- Al3InSb4 [P3m1, #156], +2% (11-20) biaxial strain: DFT (PBEsol) (remark: without LO-TO splitting) maximum zone-center phonon frequency (no LO-TO splitting) 308 1/cm
- Ca2LiAsO [P4/mmm, #123]: MACE-MPA-0 (machine-learned potential) (remark: without LO-TO splitting) maximum zone-center phonon frequency (no LO-TO splitting) 445 1/cm
- Cr3Nb [Immm, #71]: HSE12s (remark: without LO-TO splitting) maximum zone-center phonon frequency (no LO-TO splitting) 327 1/cm
- TiPt2 [Cmcm]: DFT (PBEsol) (remark: without LO-TO splitting) maximum zone-center phonon frequency (no LO-TO splitting) 248 1/cm
- α-tin monoselenide [Pnma, #62], uniaxial [100] strain of -1.6%: r2SCAN+rVV10 (remark: without LO-TO splitting) maximum zone-center phonon frequency (no LO-TO splitting) 196 1/cm
- GaAgZr4 [I422, #97]: HSE06 hybrid DFT (remark: without LO-TO splitting) maximum zone-center phonon frequency (no LO-TO splitting) 271 1/cm
- RuOsSb4 [P2/m, #10]: r2SCAN meta-GGA (remark: without LO-TO splitting) maximum zone-center phonon frequency (no LO-TO splitting) 236 1/cm
- Mn2Sr2OTe2F2 [I4/mmm, #139]: r2SCAN meta-GGA (remark: without LO-TO splitting) maximum zone-center phonon frequency (no LO-TO splitting) 350 1/cm